First-principles data

crystal; space group; case; method; remark; result
reaction Ru(EtCp)2* → Ru(EtCp)* + (EtCp)* on Ru(0001) precovered with 3.8 CO per nm²; -; 1.59 nm² surface supercell; harmonic transition-state theory on rev-vdW-DF2; "this method missed its lab check on clean surfaces' barriers; the saddle is mainly another motion than the bond's breaking; may be too fast, as any rise to the separated fragments isn't counted"; "log10 of the forward rate coefficient in s⁻¹ at 200 °C -0.3; log10 of the forward rate coefficient in s⁻¹ at 300 °C 1.9; log10 of the forward rate coefficient in s⁻¹ at 400 °C 3.5"
Al7BN8; Cm; Fe_B center, ordered phase of the alloy, optimal growth conditions for incorporation, chemical potentials of 0 eV (Fe) and -1.72 eV (B) relative to their elemental references; r²SCAN with HSE06 band edges; "the host itself is unstable; the chemical potentials are unsure; not checked against measurements"; defect formation energy at mid-gap -1.14 eV
rock-salt MgO; -; nearest-neighbor V_Mg–N_O pair, charge 0, spin 1/2, about Cs symmetry, nucleus: O with 6 Mg at 1.96 to 2.16 Å, 3.24 Å from the atom with the most spin; HSE06 hybrid DFT; this charge is never the stable one; "¹⁷O A-tensor eigenvalue of smallest magnitude -1.53 MHz; oxygen-17 hyperfine interaction tensor eigenvalue with the middle absolute value -1.58 MHz; ¹⁷O HFC principal value A_ii (greatest in magnitude) -7.76 MHz; core-polarisation term of the isotropic ¹⁷O HFCC 1.51 MHz"
beta-SiC; -; nearest-neighbor P_Si–B_C pair, 3C polytype, charge +1, spin 1/2, about Cs symmetry, nucleus: P with 3 C at 1.83 Å and 1 B at 1.86 Å, part of the defect, 1.86 Å from the atom with the most spin; r²SCAN on HSE06 geometries; "probably depends on the cell's size; the isotropic part lacks core polarization"; "isotropic ³¹P hyperfine coupling constant -39.2 MHz; ³¹P dipolar HFC A_dip (A∥ = A_iso + 2A_dip) -1.68 MHz"
AlOF in the amorphous phase; -; ligand transfer F* + Ga(CH3)3 → CH3* + GaF(CH3)2, which hands CH3 to a top Al atom (originally bonded to 4 F and 2 O), surface unit cell of 1.39 nm²; rev-vdW-DF2//r²SCAN+rVV10; "r2SCAN+rVV10 missed its lab check on barriers; a higher saddle may lie on the way; a lower path may exist; a more strongly bound state lies off this path; one site of one small amorphous model; the barrier may be largely the molecule's release from another site; the ligand ends on another atom; the starting site has a lower form"; largest cumulative energy rise from any state to a later one on the reaction and desorption pathway 1.48 eV
gaseous SbCl2(NHMe); -; name: dichloro(methylamido)antimony; binary-encounter-Bethe (BEB) theory on G0W0 levels//ωB97X-D3(BJ); not checked against measurements; "electron collisional ionisation rate coefficient in a Maxwellian plasma with kT_e = 2 eV 4.4e-16 m³/s; electron collisional ionisation rate coefficient in a Maxwellian plasma with kT_e = 3 eV 3.8e-15 m³/s; electron collisional ionisation rate coefficient in a Maxwellian plasma with kT_e = 5 eV 2.5e-14 m³/s; electron collisional ionisation rate coefficient in a Maxwellian plasma with kT_e = 10 eV 1.3e-13 m³/s"
diamond cubic Si; -; Cd_Si center, spin magnetic moments of 2 and 1 μB in charge states 0 and -1, respectively; HISS; "the spin is unsure; from an extrapolated curve; such barriers missed their lab check, and real ones can be far lower"; "electron capture barrier E_b (classical, CCD, initial charge state q = 0) 0.47 eV; classical hole capture barrier at charge -1 from the configuration coordinate diagram 0.50 eV"
amorphous In-Ga oxide (In:Ga = 1:2); -; Ga atom (bonded to 5 O at 1.89 to 2.05 Å), defect-free, quenched sample 7; r2SCAN meta-GGA; "such values missed their lab check; a learned potential made the glass"; "⁷¹Ga quadrupolar coupling constant C_Q 11.3 MHz; EFG asymmetry parameter η 0.73"
a free-standing (011) film of 8 cation layers cut from monoclinic (P21/c) HfO2; -; with 3 × (O added as a peroxide) on each face per 37 Å² cell; r²SCAN+rVV10; not checked against measurements; "mean bond length of peroxo O with 3 cation neighbors at the surface 2.25 Å; average net Bader charge of peroxide oxygen bonded to 3 cations at the surface -0.78 e"
Al(CH3CH(CH2)CH3)Cl* → Al(CH3CH(CH2)CH3)* + Cl* on the Al/Ru-terminated RuAl(110) surface; -; -; rev-vdW-DF2; this method puts whole depositions too far uphill; reaction energy with each species adsorbed separately 0.06 eV
clean (100)-oriented TiN surface; -; "surface Ti atom (bonded to 5 N, and to Si of the adsorbate; level with the adsorbate-free surface's top heavy atom) beside the adsorbed product of the step SiH4 → SiH3* + H*, areal coverage of 0.86 per square nanometer"; r²SCAN ΔSCF on r²SCAN+rVV10 geometries; "its lab check passed, but had no case like this; the program warned about the relaxation's electronic state; its calibration, in a metal, may not carry over; the product may have lower forms"; Ti 2p3/2 core-level binding energy relative to E_F (calibrated against one experimental peak) 454.88 eV
β-Si3N4(10-10) surface with 4.5 NH2 groups and 4.5 NH groups per nm²; -; "etch step (*N)SiF3 + HF(g) → *NH + SiF4(g) (HF breaking the last Si-N back bond, with a neighbouring group of the surface as the proton's relay; once the site has reacted with 2 HF; the site also has a dative bond to *NH2), 1.32 nm² supercell"; HSE06-D3(BJ)//r²SCAN+rVV10; r2SCAN+rVV10 missed its lab check on barriers; "energy barrier from the adsorbed reactants to the transition state 1.55 eV; TS energy relative to isolated reactants 0.78 eV; E(TS) − E(adsorbed products) 1.45 eV; max(E_later − E_earlier) over all pairs of states on the reaction pathway, desorption included 1.55 eV"
bond scission in adsorbed CH2CHCHC yielding CHCHCHC* + H* on the Ni/Si termination of NiSi(010) (Miller indices for b < a < c); -; -; harmonic transition-state theory on rev-vdW-DF2; "this method missed its lab check on barriers; the surface itself rearranges"; log10 of the site-normalized backward rate constant in s⁻¹ at unit coverages, 300 °C 5.3
Ru_Ta in ε-TaN(10-11) (N termination, site depth 0.6 Å); -; -; r²SCAN+rVV10 on rescaled rev-vdW-DF2 geometries; the same calculation in rev-vdW-DF2 missed its lab check on pure metals; "energy to replace one tantalum atom with ruthenium using the elemental solids as reservoirs 2.16 eV; segregation energy relative to the equivalent site 3.7 Å below the surface (negative if this site is favored) -2.31 eV"
zinc-blende GaAs; F-43m; Si on Ga's site next to a vacancy of Ga, charge 0, spin 1, about C1 symmetry, nucleus: As with 3 Ga at 2.44 to 2.46 Å, 3.91 Å from the atom with the most spin; r²SCAN on HSE06 geometries; the ground state is unsure; "⁷⁵As NQCC 61.2 MHz; Voronoi spin population of the atom 0.437 electrons"
Cu(P(CH3)3)(acac) adsorbed on Al-terminated θ-CuAl2(001) precovered with 21.9 Cu per nm²; -; 1.83 nm² cell, acac: acetylacetonate; optB88-vdW//rev-vdW-DF2; "the same calculation in rev-vdW-DF2 missed its lab check on clean surfaces; the surface itself rearranges; a bond is so stretched that an adsorbate may be little more than its pieces; the layer rearranges into a lower form than its reference; an adsorbed state may be short-lived; it may split as it lands; the layer is metastable; the clean surface was searched harder than the layer"; coverage-induced change in adsorption energy from the clean surface (positive if weaker) 1.03 eV
amorphous In-Ga-Zn oxide (In:Ga:Zn = 1:4:1); -; "O atom (bonded to 2 In, 1 Ga and 1 Zn; 3.37 Å from the defect) at an O vacancy holding one H (charge -1; as H on metal; the missing O was bonded to 2 Ga and 1 Zn; nearest metals Ga at 1.5 Å, Ga at 1.5 Å, Zn at 2.1 Å, Zn at 3.5 Å and Zn at 3.6 Å)"; HSE06 on r²SCAN geometries; "such values missed their lab check; a learned potential made the glass; metals trap two of the electrons, and in HSE06 such forms are almost never as stable as charge +1"; electric quadrupole coupling constant C_Q of the O-17 nucleus 3.22 MHz
decomposition of SiF2I2* into SiF2I* and I* over the Mo/Si-terminated (110) facet of MoSi2 in its tetragonal phase; -; -; rev-vdW-DF2; -; "TS Si···I distance (bond cleavage) 3.31 Å; abs(ν_imag) at the TS, rigid slab 29 cm^-1; net Bader charge of the adsorbate at the transition state -0.68 e; zero-point energy correction to the forward activation energy 0.00 eV"
the reaction IrCl(CO)3* → Ir(CO)3* + Cl* on Ir(111) precovered with 7.8 Si per nm²; -; 1.03 nm² cell; rev-vdW-DF2; the surface itself rearranges; "TS Ir···Cl distance (bond cleavage) 3.12 Å; abs(ν_imag) at the TS, rigid slab 23 cm^-1; net Bader charge of the adsorbate at the transition state -2.09 e; zero-point energy correction to the forward activation energy -0.01 eV"
InGaZnO4 (R3m) with W on 6.25% of the Ga sites (7.7×10²⁰ cm⁻³); -; crystal with Ga and Zn in separate layers, periodic array of neutral dopants, at the undoped r2SCAN lattice, site symmetry 3m, no spin-orbit coupling; LAK on r²SCAN geometries; "the same calculation in HSE06 missed its lab check; another form is close in energy, and other methods may prefer it"; "absorption-edge blueshift of the pristine host in the rigid-band approximation (RBA) at equivalent electron doping 0.979 eV; optical mass m_opt of the unperturbed host bands filled to the same electron concentration 0.394 mₑ; unscreened plasma energy of the undoped host in the rigid-band approximation at the same electron concentration 1.64 eV"
SiO2-on-silicon system with (001) substrate orientation; -; "Si atom (bonded to 1 H at 1.48 Å and 3 Si at 2.33 to 2.34 Å; bonded to the added H; 1.9 Å into the Si from the interface) at P on Si's site with added H (charge 0; 3.2 Å into the Si from the interface) in a stack"; HSE06 ΔSCF; "atoms' shifts narrowly missed their lab check; one small model of the interface; the frozen core made Si's shifts 12% too large in test molecules"; ΔBE(Si 2p) vs. the interior mean of defect-free Si -0.18 eV
the reaction Al(CH2CHCH2)(N(CH3)2)* → Al(CH2CHCH2)* + N(CH3)2* on Al-terminated Ni2Al3(10-11); -; -; optB88-vdW//rev-vdW-DF2; this method puts whole depositions too far uphill; reaction energy with each species adsorbed separately 0.25 eV
OsAl; Pm-3m; Zr_Al center, chemical-potential range limited by precipitation of the pure elements or by vacancies forming spontaneously, without other compounds as competing phases; r2SCAN meta-GGA; not checked against measurements; "dissolution energy of Zr from bulk Zr (Os-rich) -0.97 eV; dissolution energy of Zr from bulk Zr (Al-rich) -0.08 eV"
clean Ta(110) single-crystal surface; -; ordered monolayer of the phosphonic acid C6H6F9O3P (R-PO(OH)2 → RPO3H* + ½ H2, R = 1H,1H,2H,2H-perfluorohexyl); r²SCAN+rVV10 on rev-vdW-DF2 geometries; "not checked against measurements; a small difference, which magnifies errors"; "incremental reaction energy per added molecule (2.61 → 3.26 nm⁻², negative if exothermic) -4.0 eV; incremental reaction energy per added molecule (3.26 → 3.72 nm⁻², negative if exothermic) -3.2 eV"
wurtzite AlN; -; nearest-neighbor B_Al–B_Al pair, charge -1, spin 1/2, about C1 symmetry, nucleus: Al with 4 N at 1.89 to 1.92 Å, 3.1 Å from the atom with the most spin; DD-PBE0 on HSE06 geometries; this charge is never the stable one; "²⁷Al nuclear quadrupole coupling constant (NQCC) 2.18 MHz; Voronoi spin population of the atom 0.014 electrons"
zinc blende GaN with Mg on 25% of the cation sites and Ge on 25% of the cation sites; -; stress-free, one quasi-random Ga24Mg12Ge12N48 cell; DFT (PBEsol); not checked against measurements; a-axis lattice parameter 4.533 Å
rhombohedral BaTiO₃; -; Ti-site K, each chemical potential set to the energy per atom of the pure element; rev-vdW-DF2 with HSE06 band edges; not checked against measurements; "defect formation energy at mid-gap 8.55 eV; energetically most favorable charge state, Fermi level halfway between VBM and CBM -3 e"
cation-anion co-doped m-HfO2 (P21/c), Al on 6.25% of cation sites, H on 3.12% of anion sites; -; zero stress, one Hf30Al2O62H2 special quasirandom structure (SQS); HSE06 hybrid DFT; not checked against measurements; "shortest axis of the pseudocubic unit cell 5.127 Å; intermediate pseudocubic lattice parameter 5.137 Å; longest pseudocubic lattice constant 5.284 Å"
Al; Fm-3m; Cu impurity on the (111) surface, Cu substituting for a mid-terrace surface Al atom on unreconstructed vicinal (332), close-packed B-type steps (triangular microfacet), terrace width 13.1 Å, one Cu per 8.5 Å of step; DFT (PBEsol); converged only to about 0.04 eV; WF shift vs. the pristine surface 0.00 eV
wurtzite AlN with Li on 8.33% of the cation sites and Ta on 8.33% of the cation sites; -; stress-free, one quasi-random Al40Li4Ta4N48 cell, uniform polarization reversal through the layered hexagonal structure; r²SCAN+rVV10; -; "mean anion shift relative to the cation sublattice 1.073 Å; Z* of an anion averaged over its travel -2.98 e"
Nb4N3; I4/mmm; gold interstitial migration; r2SCAN meta-GGA; -; "QTAIM (Bader) net atomic charge of Au at the saddle point -1.18 e; magnetic moment of Au at the transition state 0 μB; defect relaxation volume in the saddle-point configuration 25.6 Å^3; nearest gold-niobium distance at the transition state 2.46 Å; nearest gold-nitrogen distance at the transition state 2.96 Å"
ZrSi2; Cmcm; fluorine interstitial migration, at the highest-energy saddle point for 3D diffusion, F coordinated by 2 Si and 2 Zr; r2SCAN meta-GGA; -; "minimum F-Si distance 1.79 Å; minimum F-Zr distance 2.18 Å; F offset from the nearest ideal Si position 1.45 Å; F hop length 1.14 Å"